DFT results

Ti2NbSiGe5 (C2), at 2 GPa by HSE03 → theoretical Eg 0.00 eV
BaNa₂GeSSe₃ (Cm, #8), +1% (001) biaxial strain by DFT (r2SCAN) → CBM effective mass 0.50 mₑ